Calculated properties

ZrTa5Pt2 [P-4m2, no. 115] | MACE-MPA-0 (machine-learned potential) | lowest optical-branch frequency at the BZ center (negative for an imaginary mode) 68.44 cm⁻¹
hcp Ag [P63/mmc], +1.5% shear strain between [11-20] and [0001] | EAM (force field) | lowest optical-branch frequency at the BZ center (negative for an imaginary mode) 77.89 cm⁻¹
ordered In0.375Ga0.625As [R3m, no. 160] | r2SCAN | lowest optical-branch frequency at the BZ center (negative for an imaginary mode) 27.35 cm⁻¹ | mean κ_lat (T = 300 K) 16.38 W/(m·K) | lattice thermal conductivity perpendicular to the c axis at 300 K 18.45 W/(m·K) | c-axis lattice thermal conductivity at 300 K 12.23 W/(m·K) | directionally averaged lattice thermal conductivity at 300 K without isotope scattering 16.54 W/(m·K)
Zn3Ge3P3SbAs2 [Cm, no. 8] | r2SCAN | mean interatomic distance between arsenic and its 4 nearest neighbouring atoms 2.533 angstrom | mean interatomic distance between antimony and its 4 nearest neighbouring atoms 2.670 angstrom
RbN3 [P4/mmm, no. 123] | HSE06@PBE | calculated bandgap 4.99 eV
AlGa3N3P [Cm, no. 8] | PBEsol | calculated bandgap 0.00 eV
La2Ag4Zn3In [Amm2, no. 38] | PET-OMAD-S (machine-learned potential) (remark: doubtful: it relaxed to a cell whose proportions differ from the given one's by over 8%) | formation energy from the elements -0.23 eV/atom
MgLaAuGe2 [I-4m2, no. 119] | HSE06 | lowest optical-branch frequency at the BZ center (negative for an imaginary mode) 26.65 cm⁻¹
Y2SH4 [R-3m, no. 166] | HSE06 | calculated bandgap 1.89 eV
Ga2AlAs3 [Cmc21, no. 36] | PET-OMat-S (machine-learned potential) | polycrystalline shear modulus in the Voigt-Reuss-Hill approximation 39.02 GPa | VRH Young's modulus 96.69 GPa | Poisson's ratio from the Hill-averaged bulk and shear moduli 0.239 | Vickers hardness (empirical model) 5.892 GPa | longitudinal wave velocity of the polycrystalline aggregate 4.992 km s⁻¹ | polycrystalline shear wave velocity 2.924 km s⁻¹
NaTlZnS2 [C2/m, no. 12] | r2SCAN+SOC | electron effective mass m* 0.60 m_0
IrPtSn4 [P4/mmm] | MS-B86bl | formation energy from the elements -0.45 eV/atom
CdTaN2 [P4/mmm, no. 123] | HSE06 | DOS within ~0.2 eV of EF 0.201 states/eV per atom | Fermi velocity averaged over the Fermi surface 8.190 10⁵ m/s
half-Heusler HfPtGe [F-43m] | PET-OMAD-S (machine-learned potential) | polycrystalline shear modulus in the Voigt-Reuss-Hill approximation 58.57 GPa | VRH Young's modulus 156.3 GPa | elastic stiffness coefficient c11 212.7 GPa | elastic stiffness coefficient c12 129.1 GPa | elastic stiffness coefficient c44 73.45 GPa | Poisson's ratio from the Hill-averaged bulk and shear moduli 0.334
Sc2RuCo [Fm-3m, no. 225] | PET-OMAD-S (machine-learned potential) (remark: without LO-TO splitting) | highest optical phonon frequency at Γ 268 cm⁻¹
LiAg2NbSe4 [P-42m, no. 111] | optB88-vdW | hole effective mass (harmonic mean over directions) 0.767 m_0